First-principles data

compound  space group  theory  lowest optical phonon at the zone centre (negative if imaginary) [cm⁻¹]  mean lattice thermal conductivity at 300 K [W/(m K)]  mean lattice thermal conductivity at 300 K with a single isotope of each element [W/(m K)]
cubic OsNbSb  #216  r2SCAN meta-GGA  190.7  26.00  26.44